Computed values

Task: estimate the PBE0-D3(BJ) result for the gas-phase reaction Ti(SiH3)4 → Ti(SiH3)3 + SiH3 (remark: a species has a lower, rearranged form).
Answer: Ti-Si distance to the leaving ligand in the reactant 2.600 Å, total Wiberg-Mayer bond order to the leaving ligand 0.93, relaxed force constant of the bond that breaks 105 N/m, Bader charge on the leaving ligand in the reactant -0.34 e and electronic dissociation energy to unrelaxed fragments 170 kJ/mol

Task: estimate the ωB97M-V/SMD//B3LYP-D4 result for Si–O bond cleavage in SiF₃-OSi(OH)₃ (a cluster model of SiO₂) by HF together with H₃O⁺ in aqueous solution (associative route in 1 M pre-associated etchant with 3 extra explicit solvent waters) (remark: this method missed its lab check).
Answer: Gibbs energy of the reactant complex relative to the separated reactants (25 °C) 22.5 kJ/mol, Gibbs energy of the first transition state relative to the separated reactants (Si-F forms, 25 °C) 35.6 kJ/mol, Gibbs energy of the first intermediate relative to the separated reactants (adduct, 25 °C) 15.4 kJ/mol, Gibbs energy of the second transition state relative to the separated reactants (Si-O forms, 25 °C) 38.9 kJ/mol, Gibbs energy of the second intermediate relative to the separated reactants (adduct, 25 °C) 21.5 kJ/mol and Gibbs energy of the third transition state relative to the separated reactants (H transfer, 25 °C) 25.7 kJ/mol

Q: What does RPBE//r2SCAN+rVV10 give for the etch step *In + *OH + HCl(g) → *In-Cl + H2O(g) (HCl turning OH into H2O, with its Cl going to In) on amorphous InGaZnO4 with 6.9 OH per nm² (1.16 nm² cell) (remark: not checked against measurements; one patch of a glass that a learned potential made; the surface is metastable, as it has a lower form)?
A: The adsorption energy before reaction (negative if bound) is -0.03 eV, the reaction energy (from the separated reactants to the separated products) is -0.91 eV, the reaction energy (from the separated reactants to the adsorbed products, before desorption) is -1.17 eV and the desorption energy of the gaseous product is 0.26 eV.

Task: estimate the TASK on r2SCAN+rVV10 geometries result for a shorted capacitor of polar (Pca21) Hf0.5Zr0.5O2 (111) between Ir(111) electrodes (6 cation planes thick, ordered alloy, fcc Ir strained to fit the film, abrupt single-domain model, polarization counted from cubic fluorite) (remark: the same calculation in r2SCAN+rVV10 missed its lab check; includes any change in the interface's bonding).
Answer: change in the electron barrier on polarization switching (pointing away from the electrode minus toward it) -0.14 eV

Task: estimate the ωB97M-V//PBE0-D3(BJ) in PySCF result for the gas-phase reaction [La(OH)3]2 → 2 La(OH)3 (remark: not checked against measurements).
Answer: dissociation enthalpy at 298 K 239.1 kJ/mol

Q: What does optB88-vdW//rev-vdW-DF2 give for the reaction SiH3Cl* → SiH3* + Cl* on Si-terminated NiSi2(111) precovered with 3.3 (EtCp) per nm² (supercell area of 1.54 nm²) (remark: the same calculation in rev-vdW-DF2 missed its lab check on clean surfaces' barriers; the layer has a lower arrangement that the search missed; the barrier may be too high, as the path starts above the reactants' lowest state; the surface itself rearranges; the search may have missed a lower arrangement of the layer; the clean surface's cell may differ in width)?
A: The energy of the transition state less that on the clean surface, both relative to the gas is 0.76 eV.

Task: estimate the transition-state theory on ωB97M(2)//PBE0-D3(BJ) result for the gas-phase reaction In(OEt)3 + NH3 → In(NH2)(OEt)2 + EtOH (remark: not checked against measurements; the saddle lies below the separated products; the reactants first form a complex; the barrier from the reactants' complex may be much higher).
Answer: log10 of the rate per molecule in s⁻¹ under 100 Pa of the co-reactant (200 °C) 5.7, log10 of the rate per molecule in s⁻¹ under 100 Pa of the co-reactant (300 °C) 5.0 and log10 of the rate per molecule in s⁻¹ under 100 Pa of the co-reactant (400 °C) 4.6

Q: What does LDA on r2SCAN+rVV10 geometries give for a shorted capacitor of tetragonal (P4mm) PbTiO3 (001) between V(001) electrodes (17 cation planes thick, ending in TiO2, bcc V strained to fit the film, abrupt single-domain model) (remark: not checked against measurements; the electrode is strained by up to 7.9%; sensitive to the k-mesh; carriers spilled into the film in r2SCAN+rVV10, so barriers and fields reflect a pinned band edge, not the interface)?
A: The out-of-plane electric field in the film (negative if it opposes the polarization) is -0.9 MV/cm.

Q: What does HSE06 on r2SCAN geometries give for an O atom (bonded to 2 Ga and 2 Zn; 2.49 Å from the defect) at an O vacancy holding one H (charge -1; as H on metal; the missing O was bonded to 1 In, 1 Ga and 1 Zn; nearest metals Ga at 1.7 Å, In at 2.1 Å, Zn at 2.5 Å, Ga at 2.9 Å and Ga at 3.1 Å) in amorphous In-Ga-Zn oxide (In:Ga:Zn = 1:2:1) (remark: such values missed their lab check; a learned potential made the glass; it may ionize in a larger cell; metals trap two of the electrons, and in HSE06 such forms are almost never as stable as charge +1)?
A: The quadrupole coupling C_Q of ¹⁷O is -2.76 MHz.

Task: estimate the r2SCAN result for substitutional P (PAl) in Al (Fm-3m) (remark: the same calculation in PBEsol missed its lab check).
Answer: relaxation volume -2.1 Å³, slope of the formation energy with tensile biaxial strain in the (111) plane 14 meV/% and slope of the formation energy with tensile strain under uniaxial stress along [100] 4 meV/%

Q: What does transition-state theory with Eckart tunneling on PW6B95-D3(BJ)//ωB97X-D3(BJ) give for the abstraction reaction TaI₅ + H → TaI₄ + HI in the gas phase (remark: not checked against measurements; strong spin-orbit coupling is left out)?
A: The log10 of the rate constant in cm³ molecule⁻¹ s⁻¹ (100 °C, high-pressure limit) is -9.3, the log10 of the rate constant in cm³ molecule⁻¹ s⁻¹ (200 °C, high-pressure limit) is -9.4, the log10 of the rate constant in cm³ molecule⁻¹ s⁻¹ (300 °C, high-pressure limit) is -9.4 and the log10 of the rate constant in cm³ molecule⁻¹ s⁻¹ (400 °C, high-pressure limit) is -9.4.

Task: estimate the r2SCAN+rVV10//rev-vdW-DF2 result for the reaction CH3CH(CH3)OH* → CH3C(CH3)OH* + H* on Rh(111) precovered with 9.9 CO per nm² (1.01 nm² cell) (remark: the same calculation in rev-vdW-DF2 missed its lab check on clean surfaces' barriers; the barrier may be too low, as DFT didn't follow the whole path; the slab's lower magnetic state isn't used).
Answer: activation barrier from the adsorbed reactant 0.76 eV

Task: estimate the r2SCAN result for Si at a Ni site of the [1-10] Σ9 (221) symmetric tilt grain boundary in NiAl with the CsCl structure (0.74 nm² per solute atom) (remark: not checked against measurements; the cut leaves faces that lie above the crystal's plain ones).
Answer: Rice-Wang change in the work of separation per solute atom (negative if embrittling) (solute at its most stable site on either fracture surface) -1.16 eV, change in the work of separation per area (solute at its most stable site on either fracture surface) -0.25 J/m² and free-surface segregation energy from a substitutional site in bulk NiAl (negative if bound) (solute at its most stable site on either fracture surface) -2.92 eV

Q: What does PBEsol give for t-ZrO₂ (space group P42/nmc) with uncompensated vacancies on 3.12% of the O sublattice (lattice-matched to the (111) plane of the polar phase at +2% biaxial strain, in its own lowest-energy orientation, Zr₃₂O₆₂ supercell) (remark: not checked against measurements; the tetragonal cell is distorted, and is tetragonal only on average; the atoms moved further after the cell was relaxed, which leaves some stress)?
A: The shortest edge of the pseudocubic cell is 5.098 Å, the middle edge of the pseudocubic cell is 5.099 Å and the longest edge of the pseudocubic cell is 5.214 Å.

Task: estimate the DD-r2SCAN result for F on O's site next to interstitial H in monoclinic HfO2 (P21/c) (on the O site with 3 Hf neighbours at a mean 2.08 Å, net spin 1 μB at charge +1 and 0 μB at charge 0, in a metastable form at charge +1) (remark: one charge is never the lowest (negative U)).
Answer: mass-weighted displacement ΔQ between the charge states (+1/0) 3.79 amu^½ Å and largest displacement of an atom between the charge states (+1/0) 0.86 Å

Task: estimate the RPBE//r2SCAN+rVV10 result for the reaction O-SiMe2(NMe2)* + H → O-SiMe(NMe2)(CH2)* + H2 (hydrogen abstraction by a radical; following O-H* + SiMe2(NMe2)2 → O-SiMe2(NMe2)* + HNMe2; the grafted Si is bonded to one O of the surface) on α-cristobalite SiO2(101) with 4.9 single silanols per nm² (1.63 nm² cell) (remark: not checked against measurements).
Answer: adsorption energy before reaction (negative if bound) 0.08 eV, reaction energy (from the separated reactants to the separated products) -0.13 eV, reaction energy (from the separated reactants to the adsorbed products, before desorption) -0.08 eV and desorption energy of the gaseous product -0.05 eV

Task: estimate the r2SCAN on HSE06 geometries result for a pair made of a N substitutional on O and a vacancy on the O sublattice (NO–VO) in hafnon (HfSiO₄) (charge 0, spin 1/2, about Cs symmetry, nucleus: Si with 4 O at 1.63 to 1.65 Å, 5.5 Å from the atom with the most spin) (remark: this charge is never the stable one).
Answer: net spin on the atom (in its Voronoi cell) 0.003 electrons

Task: estimate the ωB97X-D3(BJ) result for vapor-phase NH₃ addition to OsO₄ producing OsO₂(NH₂O)(OH).
Answer: Hirshfeld charge on the Os in the product 0.74 e and Hirshfeld charge on the N in the product -0.16 e

Task: estimate the r2SCAN ΔSCF on r2SCAN+rVV10 geometries result for a surface N atom (bonded to 2 H and Si, and to Al of the adsorbate; donating an H bond to N; level with the adsorbate-free surface's top heavy atom; one of 2 alike) beside the adsorbed product of the step N-H* + AlEt3 → N-AlEt2* + C2H6 on β-Si₃N₄(0001) slab terminated by 6.0 NH₂ and 6.0 NH per square nanometer of surface (surface concentration Γ = 0.67 nm⁻²) (remark: its lab check passed, but had no case like this; the product may have lower forms).
Answer: core-level N 1s binding energy (from the vacuum level of the adsorbate-free surface, calibrated to one measured line) 402.50 eV, core-level N 1s binding-energy shift (relative to the substrate's own line) 2.08 eV, initial-state part of the N 1s shift (relative to the substrate's own line) 1.30 eV and final-state (screening) part of the N 1s shift (relative to the substrate's own line) 0.78 eV

Task: estimate the r2SCAN+rVV10 result for polar orthorhombic (space group No. 29) Hf₀.₅Zr₀.₅O₂ co-substituted with Al (6.25% of cation sites) and Ge (3.12% of cation sites) plus compensating O-site vacancies (1.56% of O sites) (0 GPa, one Zr₁₅Hf₁₄Al₂GeO₆₃ quasirandom supercell, lowest of the unconstrained ferroelectric switching paths found, 32 formula units).
Answer: volume per cation site (at the transition state) 33.29 Å³ and calculated band gap (at the transition state) 4.03 eV

Task: estimate the r2SCAN-D4//ωB97X-D3(BJ) result for the gas-phase dissociative ionization e⁻ + GaMe2Br → GaMeBr⁺ + CH3 + 2 e⁻ (remark: not checked against measurements).
Answer: thermochemical threshold energy at 0 K 9.88 eV

Q: What does r2SCAN with HSE06 band edges give for a W substitutional on Ca (WCa) in fluorite CaF₂ (remark: a further charge may be stable)?
A: The lowest stable charge is 0.00 e.

Q: What does vdW-DF2 give for SiH4 adsorbed on bare Pt(111) (coverage 0.94 per nm², reacted: split into SiH (on Pt) and 3 × H (on Pt), 3 Si-H bonds opened)?
A: The shortest bond from adsorbate Si to surface Pt is 2.32 Å.

Task: estimate the rev-vdW-DF2 result for the reaction Mo(N(CH3)2)4* → Mo(N(CH3)2)3* + N(CH3)2* on Mo(110) (remark: this method missed its lab check).
Answer: activation barrier from the adsorbed reactant 0.05 eV and energy of the transition state relative to the gas-phase reactant -3.96 eV

Task: estimate the r2SCAN result for diffusion of the Co vacancy along the coincidence interface of Si-terminated CoSi2(111) with N-terminated wurtzite AlN(000-1) (9:13 lattice match, 13.9° rotation, strains of 0.7% and 0.7% in AlN) (remark: this method missed its lab check; an idealized interface).
Answer: migration barrier (along [-101]) 2.41 eV, migration barrier (along [1-21]) 2.77 eV, migration barrier in the easiest direction minus the bulk's -0.22 eV and migration barrier in the easiest direction minus the bulk's, plus the segregation energy -1.48 eV

Q: What does optB88-vdW//rev-vdW-DF2 give for the (210) surface of CoSi (P213) (outer planes as cut: Co/Si/Si/Co at depths of 0.0/0.1/0.2/0.3 Å) (remark: not checked against measurements)?
A: The surface energy is 2.70 J/m².

Q: What does HSE06 on r2SCAN geometries give for a Ga atom (bonded to 4 O; 2.50 Å from the defect) at interstitial H (charge -1; as H on metal; nearest metals Zn at 1.8 Å, In at 1.8 Å, Ga at 2.5 Å, Ga at 3.1 Å and In at 3.2 Å) in amorphous 2:2:1 indium-gallium-zinc oxide (remark: such values missed their lab check; a learned potential made the glass; usually not the lowest form at this charge)?
A: The quadrupole coupling C_Q of ⁷¹Ga is -13.9 MHz.

Q: What does r2SCAN with HSE06 band edges give for a Fe substitutional on Ti (FeTi) in tetragonal PbTiO₃ (P4mm) (remark: a further charge may be stable; this method missed its lab check)?
A: The highest stable charge is 1 e and the lowest stable charge is -2 e.

Q: What does transition-state theory on RPBE with r2SCAN+rVV10's prefactor give for a single Si adatom on the Cu(100) surface (remark: the same calculation in r2SCAN+rVV10 missed its lab check on barriers)?
A: The rate per path of hopping in the easiest direction (25 °C) is 0.017 s⁻¹, the rate per path of hopping in the easiest direction (100 °C) is 14 s⁻¹, the rate per path of hopping in the easiest direction (250 °C) is 33000 s⁻¹ and the rate per path of hopping in the easiest direction (400 °C) is 2.4e+06 s⁻¹.

Q: What does r2SCAN give for the bcc W(110) / about 10 Å of melt-quenched W2B / bcc W(110) junction (the lowest in energy of 3 small samples, listed from the bottom up, close-packed rows parallel) (remark: a learned potential made the glass; the film has reacted with the leads)?
A: The net Bader charge per area of the lower W is 2.7 e/nm², the net Bader charge per area of the W2B is -4.7 e/nm² and the net Bader charge per area of the upper W is 2.0 e/nm².

Q: What does rev-vdW-DF2//r2SCAN+rVV10 give for the reaction O-H* + WCl5 → O-WCl4* + HCl at a full inhibitor layer of acetic acid (bound by AcOH + OH* → C2H3O2* + H2O; 5.4 per nm²) on OH-terminated amorphous Al₂O₃ (7.2 OH nm⁻²) (surface cell area 1.11 nm²) (remark: not checked against measurements; a surface atom is drawn up, over an unknown barrier; an unconfirmed saddle; one patch of a glass that a learned potential made; other bonds change too; the reference layer relaxed to a lower form; the slab has a lower form)?
A: The transition-state energy (relative to the separated reactants) is 1.69 eV, the activation barrier (from the adsorbed state) is 2.79 eV and the shift of the transition-state energy by the inhibitor (inhibited less uninhibited surface, each at its best site) is 2.90 eV.

Task: estimate the r2SCAN+rVV10 result for the band of the antisymmetric C-H stretch of CH3 bonded to Si (2 modes per cell) at the reacting site after the step SiH3CH3(g) → SiH2CH3* + H* (at two bonded surface atoms (bare Si and bare Si)) on otherwise H-covered Si(110) (1.3 nm² cell) (remark: not checked against measurements; this method's intensities are noisy on Si and Ge, and weak ones by twofold or more; the product may have lower forms).
Answer: infrared intensity (per cell, field normal to the surface) 2.8 km/mol